DFT results

Crystal  Symmetry  System  Functional  Result
Y2Sc2InN5  C2/m, #12  -  MACE-MPA-0 (machine-learned potential)  volume per atom 13.1 Å³/atom
2H-VTe2  P6_3/mmc, #194  on the lattice of TaTe2  HSE06+D3(BJ)  theoretical bandgap 0.00 eV
LiAg2Cl3  Cmcm, #63  -  revTPSS  strong-absorption onset (α = 10 μm⁻¹) 3.576 eV; optical reflectance for 589 nm light 14.21 %; real part of the complex refractive index at 589 nm 2.210; Im(ñ) at 589 nm 0.000; real part of the complex refractive index at 193 nm 2.027; Im(ñ) at 193 nm 0.834
IrRh2Pt12  I4/m, #87  at 10 GPa  vdW-DF3-opt2  volume per atom 14.5 Å³/atom